Simulation summary

crystal & space group & system & method & remark & calculated band gap [eV] & experimental value \\
\hline
Fe5Pt5Pd2 & C2/m, monoclinic & (100) slab, 12.1 Å film & MS1 & - & 0.00 & - \\
Ir3Fe4 & I4/mmm, tetragonal & - & r2SCAN & - & 0.00 & - \\
orthorhombic perovskite calcium titanate & - & - & HSEsol & - & 3.77 & band gap 3.6 eV (orthorhombic) \\
Sc3CP & Cmcm, orthorhombic & (110) slab, 10.0 Å film & AM05 & - & 0.00 & - \\
MnFe3Co2 & Cmmm, orthorhombic & (100) slab, 7.9 Å film & HSEsol & - & 0.00 & - \\
LaAuAs & - & (11-20)-oriented film, about 9 Å thick (on the ordered crystal's own axes), with Cu for the outermost Au & HSE06 & - & 0.00 & - \\
Sc4SbS4 & C2/m, monoclinic & - & r2SCAN & - & 0.00 & - \\
Bi2MoO6 & C2/m, monoclinic & - & PBEsol & - & 1.42 & Bi2MoO6 (Pca21): optical gap 2.66 eV (powder, microspheres, Tauc plot) \\
W2STe3 & Pm & - & r2SCAN+rVV10 & - & 0.00 & - \\
Zr2AuAl2 & P4/mbm, tetragonal & - & rVV10 & - & 0.00 & - \\
ordered Cs0.5Rb0.5Na2As0.25P0.75 & Fmm2, orthorhombic & - & M06-SX & - & 0.56 & - \\
Al2BP3 & Imm2 & (100) surface, 5.4 Å film & HSE06 & - & 0.90 & - \\
MgPb2Se3 & P-3m1, trigonal & (10-10) slab, 10.8 Å film & HSE12 & - & 1.36 & - \\
Tl2Cu2GeTe4 & Fmm2, orthorhombic & - & HSE06 & - & 0.72 & - \\
La3YZn3Ga & R3m & - & r2SCAN & - & 0.00 & - \\
GaBiSe2Te & P3m1, trigonal & - & r2SCAN+rVV10 & - & 0.00 & - \\
xenotime holmium phosphate & - & (110) slab, 7.3 Å film & HSE06 & - & 4.68 & - \\
Ti3WAl2C2 & P3m1 & - & HSE03 & - & 0.00 & - \\
Mg4Pt2Ga3 & - & (100)-oriented film, about 14 Å thick (on the ordered crystal's own axes), with Li for the outermost Mg & r2SCAN & - & 0.00 & - \\
CsYbS2 & R-3m, rhombohedral & (11-20) slab, 4.0 Å film & HSE06 & 4f levels left out & 3.90 & - \\
ScInS2 & P63/mmc & (11-20) surface, 7.3 Å film & HSEsol & - & 2.03 & - \\
Hg3Cd3Se2Te4 & Pmm2, orthorhombic & - & HSE06 & - & 0.49 & - \\
Mn3Ga2Al2 & - & (100)-oriented film, about 8 Å thick (on the ordered crystal's own axes), with In for the outermost Al & HSE06 & - & 0.00 & - \\
CrSeI & P21/m, monoclinic & ultrathin sheet, 1 layer & r2SCAN & - & 1.10 & - \\
Ba2N2At & C2/c & - & HSE06 & - & 0.00 & - \\
TiNi4Al5 & P4/mmm, tetragonal & - & HSE12s & - & 0.00 & - \\
Nb3Te5Se & Cm, monoclinic & - & r2SCAN+D3(BJ)-ATM & - & 0.00 & - \\
RhCu5 & Cmmm, orthorhombic & (100) slab, 5.5 Å film & HSE06 & - & 0.00 & - \\
ordered Cs0.5Rb0.5S & Imm2, orthorhombic & - & PBEsol & - & 1.70 & - \\
ordered ZrZnGa0.5Al0.5 & P-6m2, hexagonal & - & PBEsol & - & 0.00 & - \\
La3Au2As4 & C2/m & (010) surface, 8.4 Å film & HSE06 & - & 0.00 & - \\
HfTaVC2 & R3m, rhombohedral & (11-20) slab, 9.3 Å film & HSE06 & - & 0.00 & - \\